Simulation summary

We ran DFT-r2SCAN on Y$_{2}$CuHfO$_{6}$ [#26] (remark: the magnetic order is undecided) and found that its magnetization M is 0.1 Bohr magnetons per atom. We ran r2SCAN+U on V4SiO6 [Pnma] and found that its calculated density is 5.05 g/cm3 and its ΔE vs. competing phases is 137 meV/atom. When a (10$\bar{1}$2)-oriented surface of Nb$_{3}$Mn$_{3}$ZnSi$_{2}$ [#190] is calculated with DFT-r2SCAN, the surface energy σ is 2.4 J m-2. We ran DFT-r2SCAN on Sr2Y2Se5 [Pnnm] and found that its calculated density is 4.83 g/cm3, its ΔE vs. competing phases is 16 meV/atom and its atomization energy per atom is 5.00 eV atom⁻¹. When ZnAl$_{2}$Se$_{4}$ [#156] is calculated with DFT-r2SCAN, the modulus of rigidity (G) is 23 GPa and the elastic modulus is 58 GPa. When Sr2SbF [C2/m] is calculated with DFT-r2SCAN, the calculated band gap E$_{g}$ is 0.7 eV. When the (010) surface of Si3B22C4 [Cm] is calculated with DFT-r2SCAN, the ionization potential is 5.3 eV. When YTi$_{7}$O$_{12}$ [#15] is calculated with r2SCAN+U (remark: the magnetic order is undecided), the site magnetic moment (max.) is 0.74 μ_B, the magnetization is 0.35 T and the FM stabilisation energy against the most favourable competing order is 1 meV per magnetic atom. When BaLa$_{2}$Ga$_{2}$As$_{4}$ [#166] is calculated with DFT-r2SCAN, the magnetization M is 0.0 Bohr magnetons per atom. When CoPd$_{2}$ZrO$_{6}$ [#74] is calculated with r2SCAN+U, the calculated density is 6.70 g/cm3 and the ΔE vs. competing phases is 84 meV/atom. When Li$_{2}$Ti$_{2}$VN$_{5}$ [#14] is calculated with DFT-r2SCAN, the mean atomic volume is 11 Å³/atom. We ran r2SCAN+U+rVV10 on CoWO₃(SeO₄) [P2₁/c, No. 14] (remark: the magnetic order is undecided) and found that its magnetization M is 0.0 Bohr magnetons per atom. When Mg$_{3}$Be$_{4}$CO$_{2}$N$_{2}$ [#166] is calculated with DFT-HSE06, the calculated band gap E$_{g}$ is 3.6 eV. When Ba$_{2}$ZnO$_{3}$ [#15] is calculated with DFT-r2SCAN, the calculated density is 6.17 g/cm3, the ΔE vs. competing phases is -28 meV/atom and the atomization energy per atom is 4.80 eV atom⁻¹. As measured, ZnO (wurtzite, P63mc) has a band gap of 3.2 eV. We ran DFT-HSE06 on ZnO [#180] and found that its calculated direct band gap is 2.50 eV. We ran DFT-r2SCAN on V3B4 [Immm] and found that its magnetization M is 0.0 Bohr magnetons per atom.